Calculated properties

Within r²SCAN+rVV10, W(NtBu)2(NMe2)2 adsorbed on bare rutile SnO2(110) (coverage 0.58 per nm², intact) (remark: partly dissociated, with a bond stretched by over 18%; the gap nearly closes, so it's sensitive to the cell and method) is found to have a shortest adsorbate–surface N–Sn distance of 2.25 Å, a shortest adsorbate–surface W–O distance of 2.05 Å, a largest Δd(W-N) on adsorption of 0.359 Å, a largest Δd(C-N) on adsorption of 0.042 Å and a largest Δd(C-H) on adsorption of 0.035 Å.

Within DFT (r2SCAN), an O atom (bonded to 2 Ga and 1 Zn; 3.06 Å from the defect) at interstitial H (charge -1; as H on metal; nearest metals Ga at 1.5 Å, Ga at 2.6 Å, Ga at 2.8 Å, Ga at 3.4 Å and Zn at 3.4 Å) in a-InGaZnO (In:Ga:Zn = 1:2:1) (remark: not checked against measurements; a learned potential made the glass; usually not the lowest form at this charge; includes a lasting rearrangement of the glass; without the cell's charged background, about 0.2 eV higher per unit of positive charge; with the core hole its sign may differ) is found to have an initial-state O 1s core-level binding energy shift relative to the O average in the defect-free film of -0.30 eV and an initial-state ΔBE(O 1s) vs. the same atom without the defect of 0.09 eV.